Task: estimate the r2SCAN+rVV10 result for SnSeS4 (P2/m, #10).
Answer: lowest zone-centre optic mode frequency (negative when imaginary) -87.40 1/cm